{"compound": "monoclinic zirconium dioxide", "space_group": "#14", "system": "lanthanum–germanium complex (La(Zr)–Ge(Zr)), charge 0, spin 1/2, about C1 symmetry, nucleus: Zr with 7 O at 2.06 to 2.21 Å, 2.18 Å from the atom with the most spin", "method": "PBEsol on HSE06 geometries", "remark": "a lower, rearranged state exists; the isotropic part is numerically unsure by about 3 MHz; the isotropic part lacks core polarization", "isotropic component of the ⁹¹Zr hyperfine tensor [MHz]": 5.59}
{"compound": "HZO", "space_group": "#7", "system": "vacancy–aluminum complex (v(O)–Al(Zr)), polar orthorhombic phase, Hf and Zr in alternate (001) planes, charge 0, spin 1/2, on the O site with 2 Hf and 2 Zr at a mean 2.19 Å, about C1 symmetry, nucleus: Zr with 6 O at 2.04 to 2.24 Å, with the most spin", "method": "PBEsol on HSE06 geometries", "remark": "hardly checked against measurements for such a metal; much of the isotropic part may be the PAW potential's error; the isotropic part is numerically unsure by about 3 MHz; the orbital term is left out, and may be large; the isotropic part lacks core polarization", "isotropic component of the ⁹¹Zr hyperfine tensor [MHz]": -78.2}